Simulation summary

Crystal; Symmetry; Theory; Absorption of a small sphere in water (400 to 700 nm) [μm²/μm³]; Absorption of a small sphere in water (700 to 1350 nm) [μm²/μm³]
Cu2AgAu2Al2; C2/m; r²SCAN; 18; 3.1
Ba2Sr3Al5Sn; P-6m2; r²SCAN; 15; 4.4
tetragonal ordered BaAg2Sn0.5Ge1.5; P-4m2; r²SCAN; 26; 7.1
orthorhombic AlRu2Sc8; Imm2; r²SCAN; 14; 5.2
monoclinic AsGaMg2; Cm; r²SCAN; 10; 3.5
cubic F12Hg4Rb3; Im-3; r²SCAN; 0.83; 5.3
orthorhombic Al5IrLaPt; Imm2; r²SCAN; 18; 5.4
LaYNiRh; Amm2; r²SCAN; 14; 4.5
BaCu2Zn9; I41/amd; r²SCAN; 12; 3.7
tetragonal Rh4TaTi5; P4/mmm; r²SCAN; 12; 5.4
tetragonal IrZn3; I4/mmm; r²SCAN; 14; 6.9
tetragonal Au3Ga4PdY2; P-4m2; r²SCAN; 22; 5.6
monoclinic Ag2Ba2Pd; C2/m; r²SCAN; 27; 9.1
tetragonal BiSbTh; P4/nmm; r2SCAN+rVV10; 12; 7.7
rhombohedral Ni3PdTi4; R-3m; r²SCAN; 13; 7.0
orthorhombic InRh5Sc6; Immm; r²SCAN; 22; 6.5